Simulation summary

Li2Sm2Zn15(10-11) (space group R-3m), sites: 1 / RPA, on RPBE's structures (remark: relaxed again to a volume 8% larger than its try's) / RPA adsorption energy of H: -0.36 eV